DFT results

When Ni2RuFeY4 (space group I4/mmm, tetragonal) is calculated with DFT-HSE06 (remark: without LO-TO splitting), the top zone-centre optical mode is 219 cm-1.
We ran HSE12 on Mo3Ru4Al (space group Cmmm) and found that its computed band gap Eg is 0.00 eV.
We ran DFT-PBEsol on LuScV2O8 (space group I-4m2) and found that its relative permittivity εr (electronic contribution, averaged over directions) is 4.800, its direction-averaged n(0) is 2.191 and its birefringence (ne − no) is 0.210.
We ran MACE-MPA-0 (machine-learned potential) on ordered Si0.1Ge0.9 (space group Cm, monoclinic) and found that its atomic volume is 23.0 Å³ per atom.
We ran DD-r2SCANH on Cs2SrSn2Se2S2 (space group C2/m) and found that its computed band gap Eg is 2.06 eV.
When Ge3Pb2C3 (space group Fmm2, orthorhombic) is calculated with DFT-HSE06 (remark: without LO-TO splitting), the top zone-centre optical mode is 635 cm-1.
We ran PBEsol+U on ZnPbCd2Se4 (space group I-42m, tetragonal) and found that its atomic volume is 28.5 Å³ per atom.
When RuCuGa2 (space group P4/mmm) is calculated with DFT-r2SCAN, the atomic volume is 13.3 Å³ per atom.
When ordered Mg0.5Cd0.5Se (space group Pmmn, orthorhombic) is calculated with DFT-PBEsol, the computed band gap Eg is 0.42 eV.
When MgAu2Sn (space group Pm) is calculated with SevenNet-l3i5 (machine-learned potential) (remark: doubtful), the enthalpy of formation is -0.37 eV atom⁻¹.
We ran DFT-PBEsol on Rb2MnCl5Br (space group I4mm) and found that its elastic constant C44 is 9.11 GPa, its largest local spin magnetic moment μ_spin is 2.809 Bohr magnetons, its νH is 0.266, its longitudinal wave velocity of the polycrystalline aggregate is 2.659 km/s, its isotropic aggregate VS is 1.502 km/s and its Debye temperature from elastic constants is 166.1 K.
We ran DFT-PBEsol on ordered In0.2Ga0.6Al0.2As0.4Sb0.6 (space group Cm, monoclinic) (at a pressure of 1.5 GPa) and found that its lowest optical-branch frequency at the BZ center (negative for an imaginary mode) is 34.31 cm-1.